When the (010) face of orthorhombic Sc₃RhCo₂Ge₃ (space group Amm2) (t_film = 16.6 Å) is calculated with HISS (remark: doubtful: it includes the strain energy of another functional's geometry), the surface energy per unit area is 2.26 J m⁻².